{"formula": "interstitial H near the interface of amorphous Hf0.5Zr0.5O2 on amorphous SiO2", "case": "1.3 Å into the amorphous SiO2 from interface 1, bonded to 1 O at charge +1, bonded to 1 Si at charge -1", "xc": "HISS", "remark": "one site in one model; a metastable level in HSE06; the H stays a proton, with its electrons on the stack's own atoms; the same calculation in HSE06 missed its lab check", "(+1/0) charge transition level above the VBM of amorphous Hf₀.₅Zr₀.₅O₂ [eV]": 5.85}